Computed values

- wurtzite ZnO(10-10) fluorinated to 11.9 F/nm², surface Zn atom (bonded to 2 O and F, and to 2 Cl of the adsorbate; 1.5 Å below the adsorbate-free surface's top heavy atom) beside reacted ZrCl4 (split into Cl3F2Zr (with F2 from the slab, on O and Zn) and Cl (on Zn)), surface coverage 0.75 nm⁻²: PBEsol ΔSCF on r2SCAN+rVV10 geometries (remark: its lab check passed, but had no case like this; the surface is metastable, as it has a lower form; its calibration, in a metal, may not carry over; other products may be lower) binding energy Eb of the zinc 2p3/2 level with respect to the vacuum level of the surface without adsorbates (calibrated to one measured line) 1028.58 eV